{"compound": "InGaZnO4", "space_group": "P2/m", "system": "N on O's site next to a vacancy of O, an ordered alloy", "method": "HSE06", "remark": "shallow levels aren't counted", "most negative stable charge state [e]": -1}
{"compound": "beta-moly disilicide(0001) surface", "space_group": "No. 180", "system": "outermost layer MoSi2, subsurface MoSi2, from the bulk band edges", "method": "HSE06", "ionization energy [eV]": 3.82}
{"compound": "triclinic SrCuO2(O2)", "space_group": "No. 2", "system": "(001) slab, outermost layer O, subsurface O and SrO", "method": "r²SCAN", "theoretical E_g,surf [eV]": 1.00}
{"compound": "VPd3", "space_group": "Pm-3m", "system": "(100) surface, ending in VPd over 2 Pd and, on the other side, ending in 2 Pd over VPd", "method": "r²SCAN", "average surface energy [J/m^2]": 1.81, "mean direction-averaged surface stress (tensile positive) [N/m]": 2.2}
{"compound": "monoclinic Bi14Mo5O36", "space_group": "No. 5", "system": "Bi-site vacancy (V(Bi)), Wyckoff position 4c at (0.24, 0.0, 0.81), growth conditions giving the defect its lowest formation energy", "method": "r2SCAN with HSE06 band edges", "remark": "further charges may be stable", "E_form at the VBM (q = +1) [eV]": 1.53, "E_form at the VBM (q = 0) [eV]": 3.14, "E_form at the VBM (q = -1) [eV]": 4.88, "E_form at the VBM (q = -3) [eV]": 7.78}
{"compound": "4H-SiC", "space_group": "P63mc", "system": "P on Si's site next to S on C's site", "method": "r²SCAN", "complex binding energy (P(Si) (q = +1) + S(C) (q = +2) → (P(Si)-S(C)) (q = +3), isolated defects minus complex) [eV]": -1.34, "complex binding energy (P(Si) (q = +1) + S(C) (q = +1) → (P(Si)-S(C)) (q = +2), isolated defects minus complex) [eV]": -0.16, "complex binding energy (P(Si) (q = +1) + S(C) (q = 0) → (P(Si)-S(C)) (q = +1), isolated defects minus complex) [eV]": 1.15}
{"compound": "monoclinic ScSbSe3", "space_group": "No. 11", "system": "Se-on-Sb antisite (Se(Sb)), in the growth limit that most favours this defect", "method": "r2SCAN+rVV10 with HSE06 band edges", "E_form at the VBM (q = +1) [eV]": 1.08, "E_form at the VBM (q = 0) [eV]": 0.97, "E_form at the VBM (q = -1) [eV]": 1.00, "E_form at the VBM (q = -2) [eV]": 1.39, "E_form at the VBM (q = -3) [eV]": 1.39}
{"compound": "gamma-BIBO", "space_group": "No. 14", "system": "C atom occupying an O lattice site (C(O)), on the 4e position, fractional coordinates 0.23, 0.58, 0.94", "method": "r2SCAN with HSE06 band edges", "(3+/4+) level relative to the valence band maximum [eV]": 2.25, "(3+/4+) level's depth below the conduction band minimum [eV]": 2.69, "(2-/-) level relative to the valence band maximum [eV]": 2.87, "(2-/-) level's depth below the conduction band minimum [eV]": 2.07}
{"compound": "β-trilithium tantalate", "space_group": "No. 15", "system": "neutral O-site vacancy (V(O)), Wyckoff position 8f (0.17, 0.38, 0.86), in the O-rich limit", "method": "r²SCAN", "defect formation enthalpy ΔH_f [eV]": 6.55}
{"compound": "cubic GdMg3(100) surface", "space_group": "No. 225", "system": "outermost layer 2 Mg, subsurface GdMg", "method": "r²SCAN", "WF [eV]": 3.44}
{"compound": "tetragonal Ba2YFe3O8(103) surface", "space_group": "No. 123", "system": "outermost layer half a layer of O, subsurface O and O", "method": "r2SCAN+U", "tensile surface stress τ averaged over in-plane directions [N/m]": 0.8}
{"compound": "orthorhombic NaAl5Ti2O12", "space_group": "No. 55", "method": "r²SCAN", "E_hull [meV/atom]": 0.0, "atomization energy per atom [eV/atom]": 6.36, "mass per unit volume [g/cm^3]": 3.64, "experiment": "density 3.6 g/cm³ (single crystal, X-ray density, Weissenberg X-ray diffraction)"}
{"compound": "monoclinic Ba2Pt3O8(110) surface", "space_group": "No. 12", "system": "outermost layer O, subsurface O and Ba, from the bulk band edges", "method": "r²SCAN", "ionization energy [eV]": 3.97}
{"compound": "monoclinic Sr3MoO6", "space_group": "No. 14", "system": "Mo-on-Sr antisite (Mo(Sr)), on the 2a site, fractional coordinates 0, 0, 0", "method": "r2SCAN with HSE06 band edges", "remark": "further charges may be stable", "zero-phonon line for electron capture in charge state +5 [eV]": 2.51, "Franck–Condon relaxation energy on electron trapping by the +5 charge state [eV]": 0.39, "mean energy of the phonons coupled to electron capture by a center of charge +5 [meV]": 37, "classical barrier for nonradiative electron capture in the +5 charge state [eV]": 2.92, "vertical emission energy for radiative electron capture by the +5 state [eV]": 2.12, "emission FWHM at 300 K for electron capture in charge state +5 [eV]": 0.36}
{"compound": "Cu2ScInO4", "space_group": "P-3m1", "system": "Sc vacancy, in the growth that favours it most", "method": "r2SCAN with HSE06 band edges", "remark": "further charges may be stable", "E_form at the VBM (q = -2) [eV]": 6.07, "E_form at the VBM (q = -3) [eV]": 7.27}
{"compound": "orthorhombic NaW2O5(AsO4)", "space_group": "No. 19", "system": "Nb atom occupying a W lattice site (Nb(W)), on the 4a site, fractional coordinates 0.11, 0.11, 0.65", "method": "r2SCAN with HSE06 band edges", "no. of unpaired e⁻ (charge +2)": 1, "no. of unpaired e⁻ (charge +1)": 0.00, "no. of unpaired e⁻ (charge -1)": 0.00}
{"compound": "tetragonal Al2TeSe2", "space_group": "No. 109", "system": "N atom occupying a Te lattice site (N(Te))", "method": "r2SCAN+rVV10 with HSE06 band edges", "emission FWHM at 300 K for electron capture in charge state 0 [eV]": 0.43}
{"compound": "rhombohedral La3YO6", "space_group": "No. 148", "system": "Zr atom occupying a La lattice site (Zr(La)), in the growth limit that most favours this defect", "method": "r2SCAN with HSE06 band edges", "E_form at the VBM (q = +1) [eV]": -3.37, "E_form at the VBM (q = 0) [eV]": 1.57, "E_form at the VBM (q = -1) [eV]": 6.82}
{"compound": "wollastonite-type calcium metagermanate", "system": "native O interstitial (O(i)), in the growth limit that most favours this defect", "method": "r2SCAN with HSE06 band edges", "E_form at the VBM (q = +2) [eV]": -0.61, "E_form at the VBM (q = +1) [eV]": 0.45, "E_form at the VBM (q = 0) [eV]": 2.11, "E_form at the VBM (q = -1) [eV]": 5.12, "E_form at the VBM (q = -2) [eV]": 7.58}
{"compound": "monoclinic niobium(IV) oxide(001) surface", "space_group": "No. 14", "system": "outermost layer O, subsurface O and Nb", "method": "r²SCAN", "local magnetic moment of the topmost Nb atoms [Bohr magnetons]": 0.45}
{"compound": "baghdadite (Ca3ZrSi2O9)", "system": "La atom occupying a Ca lattice site (La(Ca)), on the 4e position, fractional coordinates 0.12, 0.17, 0.09", "method": "r2SCAN with HSE06 band edges", "no. of unpaired e⁻ (charge +1)": 0.00, "no. of unpaired e⁻ (charge 0)": 1, "no. of unpaired e⁻ (charge -1)": 0.00, "no. of unpaired e⁻ (charge -2)": 1}
{"compound": "triclinic zinc hexafluoroantimonate(011) surface", "space_group": "No. 2", "system": "outermost layer F, subsurface F and F", "method": "r2SCAN+rVV10", "surface formation energy [J/m^2]": 0.36}
{"compound": "bismuthinite (bismuth sulphide)", "space_group": "No. 62", "system": "neutral S-site vacancy (V(S)), Wyckoff position 4c at (0.38, 0.25, 0.56), S-rich limit", "method": "r2SCAN+rVV10", "formation energy without structural relaxation [eV]": 2.20, "variation of the total magnetic moment [Bohr magnetons]": 0.0}
{"compound": "orthorhombic MnFe14Ga(001) surface", "space_group": "No. 65", "system": "outermost layer MnFe2Ga, subsurface 2 Fe", "method": "r²SCAN", "WF [eV]": 4.44}